Computed values

crystal & symmetry & method & result \\
\hline
Ga₃Al₂N₂P₃ & I4̄m2 & DFT (PBEsol) & Hill shear modulus 61.33 GPa; Hill Young's modulus E_H 155.8 GPa; C11 209.5 GPa; C12 52.41 GPa; C13 86.04 GPa; C33 151.4 GPa \\
ordered Ag₄Al₀.₅Ga₂.₅ & Pm & PET-MAD-S 1.6 (machine-learned potential) & Hill shear modulus 18.92 GPa; Hill Young's modulus E_H 52.47 GPa; largest normal-mode wavenumber at the simulation cell's Brillouin-zone center 257.1 cm^-1; energy relative to the composition-weighted average of Ag₄Al₃ and Ag₄Ga₃ in their R3m forms 1.118 meV atom⁻¹; Hill-averaged Poisson ratio 0.387; polycrystalline longitudinal elastic wave velocity v_l 3.445 km s⁻¹ \\